WNi14Cu in P4/mmm
functional: DFT-r2SCAN
μ_0M_s: 0.48 T
spin polarization at the Fermi level: -69 %

Ir₅Ce₂B₄ in Fmmm
functional: DFT-r2SCAN
μ_0M_s: 0.15 T
spin polarization at the Fermi level: 48 %